clean (1̄11)-oriented monoclinic ZrO₂ surface, surface Zr atom (bonded to 6 O, and to F of the adsorbate; 1.3 Å below the adsorbate-free surface's top heavy atom; one of 2 alike) beside reacted SiF4 (split into F3Si (on O and Zr) and F (on Zr)), at a coverage of 0.75/nm² / r2SCAN on r2SCAN+rVV10 geometries (remark: other products may be lower) / ground-state QTAIM charge of Zr 2.67 e / Bader charge of Zr with the core hole (hole charge included) 2.73 e / peak-to-peak variation of the initial-state zirconium 3d5/2 shift among like atoms 0.19 eV